DFT (r2SCAN) gives a neutral Y-on-Ra antisite in Ra2YMoO6 [Fm-3m] (30-atom cell) (remark: doubtful: the cell's symmetry or starting geometry may have kept it from a lower structure) an average outward displacement of the defect's nearest neighbors of -0.124 Å and a largest atomic shift in the host crystal of 0.194 Å.
DFT-PBEsol predicts that the point defect V_{Pd}^{0} in half-Heusler HoPdBi (24-atom supercell) has an average outward displacement of the defect's nearest neighbors of -0.063 Å and a largest atomic shift in the host crystal of 0.149 Å.
DFT-PBEsol predicts that the point defect V_{N}^{0} in ScCoBN [P4/nmm] (32-atom supercell) has an average outward displacement of the defect's nearest neighbors of -0.052 Å and a largest atomic shift in the host crystal of 0.154 Å.
hybrid DFT (HSE06) predicts that a neutral Si vacancy in HfSiC2 [Pmc21] (32-atom cell) has an average outward displacement of the defect's nearest neighbors of 0.010 Å and a largest atomic shift in the host crystal of 1.165 Å.
DFT-PBEsol gives the point defect V_{Fe}^{0} (site 1 of 4) in Fe7Ni [R-3m] (32-atom supercell) an average outward displacement of the defect's nearest neighbors of -0.058 Å and a largest atomic shift in the host crystal of 0.061 Å.
DFT-PBEsol gives the point defect V_{Cu}^{0} in Ni9CuSi2 [P4/mmm] (48-atom supercell) an average outward displacement of the defect's nearest neighbors of -0.039 Å and a largest atomic shift in the host crystal of 0.042 Å.
DFT (r2SCAN) gives a neutral Rh vacancy (next to 12 Rh) in Rh7Al [Fm-3m] (32-atom cell) an average outward displacement of the defect's nearest neighbors of -0.009 Å and a largest atomic shift in the host crystal of 0.009 Å.
DFT (r2SCAN) predicts that the point defect Ru_{Ga}^{0} in Ti5Ru4Ga [P4/mmm] (40-atom supercell) has an average outward displacement of the defect's nearest neighbors of -0.016 Å and a largest atomic shift in the host crystal of 0.028 Å.
DFT (r2SCAN) gives a neutral Ta vacancy in YTa2Ni9 [R-3m] (36-atom cell) an average outward displacement of the defect's nearest neighbors of -0.013 Å and a largest atomic shift in the host crystal of 0.221 Å.
rVV10 predicts that the point defect V_{N}^{0} in PuNTe [P4/nmm] (24-atom supercell) has an average outward displacement of the defect's nearest neighbors of 0.137 Å and a largest atomic shift in the host crystal of 0.140 Å.
DFT (r2SCAN) predicts that the point defect V_{O}^{0} in LiBaOH [P4/nmm] (32-atom supercell) has an average outward displacement of the defect's nearest neighbors of 0.119 Å and a largest atomic shift in the host crystal of 0.119 Å.
DFT (r2SCAN) predicts that the point defect Zr_{Ge}^{0} in Zr5Ge2Sb [Fmmm] (32-atom supercell) has an average outward displacement of the defect's nearest neighbors of 0.068 Å and a largest atomic shift in the host crystal of 0.155 Å.
DFT (r2SCAN) gives the point defect Hg_{Zn}^{0} (site 4 of 4) in HgZn2SeTe2 [P3m1] (36-atom supercell) an average outward displacement of the defect's nearest neighbors of 0.168 Å and a largest atomic shift in the host crystal of 0.183 Å.
DFT (r2SCAN) gives a neutral Zn vacancy (site 5 of 5) in Sr2PtZn7 [P-4m2] (30-atom cell) an average outward displacement of the defect's nearest neighbors of -0.134 Å and a largest atomic shift in the host crystal of 0.546 Å.
DFT (r2SCAN) predicts that a neutral Hg-on-Ti antisite in TiHg2Cd [P4/mmm] (32-atom cell) has an average outward displacement of the defect's nearest neighbors of 0.056 Å and a largest atomic shift in the host crystal of 0.071 Å.
r2SCAN+D3(BJ) predicts that the point defect V_{Cl}^{0} in SbTeCl [P3m1] (27-atom supercell) has an average outward displacement of the defect's nearest neighbors of -0.128 Å and a largest atomic shift in the host crystal of 0.249 Å.